Sn2Mo2S5Se3 [Cm], sheet, 1 layer by HSE06+D3 -> mean distance to the nearest neighbour 2.445 Å, height between the outermost atoms 4.144 Å, lattice constant a 3.399 Å, lattice constant b 12.21 Å
Mg3ScAlSiO8 [#8] by r2SCAN -> energy of mixing from Mg3Sc2SiO8 and Mg3Al2SiO8 in the Cm structure 26.21 meV/atom